| formula | method | remark | result |
|---|---|---|---|
| tetragonal HfH2(112)/tetragonal Y2Ge2O7(001) Schottky contact | r²SCAN+rVV10 with HSE06 band edges | this method failed a lab check: a barrier's change between two metals on one substrate | ΦBn 0.79 eV; ΦBp 5.05 eV |
| Cr(110)/1L-Bi2Te3 contact | r²SCAN+rVV10 with HSE06 band edges | the sheet didn't stay whole; this method failed a lab check: a barrier's change between two contacts, against spectra | ΦBn -0.838 eV; ΦBp 1.275 eV |
| TiS2/1L-PbI2 contact | r²SCAN+rVV10 with HSE06 band edges | this method failed a lab check: a barrier's change between two contacts, against spectra | ΦBn 1.539 eV |
| amorphous TiO2 on InAlAs2 | r²SCAN with hybrid band edges | a learned potential made the glass; this method failed its lab check | conduction band offset (TiO2 relative to InAlAs2) 0.384 eV |
| film of Bi(0001) on BiOCl(001) | r²SCAN+rVV10 with HSE06 band edges | - | ΦBn -0.03 eV |
| InAlP2(001) covered by Ca | r²SCAN with HSE06 band edges | this method failed a lab check: a barrier's change between two contacts on one III–V crystal; this method failed a lab check: a barrier's change between two nitrides or other such compounds on Si or Ge | ΦBn 0.28 eV |
| CsCl-type PrHg(110)/rhombohedral GeSb2Te4(0001) Schottky contact | r²SCAN+rVV10 with HSE06 band edges | this method failed a lab check: a barrier's change between two metals on one substrate; 4f levels left out | ΦBn -0.09 eV; ΦBp 0.21 eV |
| Re(0001)/1L-BiOCl contact | r²SCAN+rVV10 with HSE06 band edges | this method failed a lab check: a barrier's change between two contacts, against spectra | ΦBn -0.415 eV |
| In(101)/1L-PbI2 contact | r²SCAN+rVV10 with HSE06 band edges | this method failed a lab check: a barrier's change between two contacts, against spectra | ΦBn -0.37 eV |
| Im-3m Nb(110) on Pnma CsPbBr3(010) | r²SCAN+rVV10 with HSE06 band edges | this method failed a lab check: a barrier's change between two metals on one substrate | ΦBn 0.65 eV |
| rhombohedral Bi(01-15)/tetragonal Pb2ZrTiO6(110) [perovskite (100)] Schottky contact | r²SCAN+rVV10 with HSE06 band edges | this method failed a lab check: a barrier's change between two metals on one substrate | ΦBn 1.10 eV; ΦBp 2.01 eV |
| fcc Au(111)/cubic PbSe(111) Schottky contact | r²SCAN+rVV10 with HSE06 band edges | this method failed a lab check: a barrier's change between two metals on one substrate | ΦBn 0.18 eV; ΦBp -0.02 eV |
| monolayer BiOCl on Ti(10-11) | r²SCAN+rVV10 with HSE06 band edges | the sheet didn't stay whole; this method failed a lab check: a barrier's change between two contacts, against spectra | ΦBn 0.668 eV |
| InGaP2(110) covered by Dy | r²SCAN with HSE06 band edges | this method failed a lab check: a barrier's change between two contacts on one III–V crystal; this method failed a lab check: a barrier's change between two nitrides or other such compounds on Si or Ge; 4f levels left out | ΦBn 1.10 eV; ΦBp 0.64 eV |
| InAlAs2(001) covered by ZrAg | r²SCAN with HSE06 band edges | this method failed its lab check | ΦBn 0.35 eV; ΦBp 1.01 eV |
| Al0.7Nb0.3O1.8/4H-SiC interface | r²SCAN with hybrid band edges | a learned potential made the glass; this method failed a lab check: barrier for electrons | conduction band offset (Al0.7Nb0.3O1.8 relative to 4H-SiC) 0.394 eV |
| fcc Cu(110)/sillenite Bi12GeO20(110) Schottky contact | r²SCAN+rVV10 with HSE06 band edges | this method failed a lab check: a barrier's change between two metals on one substrate | ΦBn 0.89 eV |
| Ga2AsSb(001) covered by YCu2 | r²SCAN with HSE06 band edges | this method failed its lab check | ΦBn -0.06 eV; ΦBp 0.47 eV |
| TiN(001) on AlPO4(10−12) (berlinite structure) | r²SCAN+rVV10 with HSE06 band edges | - | ΦBn 1.60 eV |
| cubic ZrB12(100)/monoclinic BiVO4(010) Schottky contact | r²SCAN+rVV10 with HSE06 band edges | this method failed a lab check: a barrier's change between two metals on one substrate | ΦBn 0.18 eV |
| Cd2SeTe(001) covered by Er3Si5 | r²SCAN with HSE06 band edges | this method failed a lab check: a barrier's change between two contacts on one III–V crystal; this method failed a lab check: a barrier's change between two nitrides or other such compounds on Si or Ge; 4f levels left out | ΦBn -0.47 eV; ΦBp 1.57 eV |
| Ru(10-10)/1L-Bi2Se3 contact | r²SCAN+rVV10 with HSE06 band edges | the sheet didn't stay whole; this method failed a lab check: a barrier's change between two contacts, against spectra | ΦBn -0.566 eV |
| Sc0.7Y0.3O1.5/4H-SiC interface | r²SCAN with hybrid band edges | a learned potential made the glass; this method failed a lab check: barrier for electrons | conduction band offset (Sc0.7Y0.3O1.5 relative to 4H-SiC) 0.539 eV |
| L12 CuAu3(111)/rhombohedral Ge4As2Te7(0001) Schottky contact | r²SCAN+rVV10 with HSE06 band edges | this method failed a lab check: a barrier's change between two metals on one substrate | ΦBn 0.07 eV |
| monolayer Bi2Te3 on Re(10-10) | r²SCAN+rVV10 with HSE06 band edges | the sheet didn't stay whole; this method failed a lab check: a barrier's change between two contacts, against spectra | ΦBn -0.676 eV; ΦBp 1.114 eV |
| ScN0.14O1.29/GaN interface | r²SCAN with hybrid band edges | a learned potential made the glass; this method failed a lab check: barrier for electrons | conduction band offset (ScN0.14O1.29 relative to GaN) 1.486 eV |
| AlGaN2(0001) covered by TaS2 | r²SCAN with HSE06 band edges | this method failed its lab check | ΦBn 0.42 eV; ΦBp 3.77 eV |
| Mo(110) on LiGaO2(100) (β-NaFeO2 structure) | r²SCAN+rVV10 with HSE06 band edges | - | ΦBn 1.21 eV |
| hexagonal Pd2Si(10-10)/orthorhombic SrSi6N8(100) Schottky contact | r²SCAN+rVV10 with HSE06 band edges | this method failed a lab check: a barrier's change between two metals on one substrate | ΦBn 2.06 eV; ΦBp 2.38 eV |
| AlGaSb2(001) covered by ScSi | r²SCAN with HSE06 band edges | this method failed a lab check: a barrier's change between two contacts on one III–V crystal; this method failed a lab check: a barrier's change between two nitrides or other such compounds on Si or Ge | ΦBn 0.41 eV; ΦBp 0.44 eV |
| film of In(101) on α-silicon nitride-structured Si3N4(10−10) | r²SCAN+rVV10 with HSE06 band edges | - | ΦBn 3.51 eV |
| CdZnTe2(001) covered by PdSi | r²SCAN with HSE06 band edges | this method failed a lab check: a barrier's change between two contacts on one III–V crystal; this method failed a lab check: a barrier's change between two nitrides or other such compounds on Si or Ge | ΦBn 0.69 eV; ΦBp 0.79 eV |